DFT results

KLaSn$_{2}$O$_{6}$ (space group P4/mmm) by PBE0@PBE => theoretical E$_{gap}$ 3.87 eV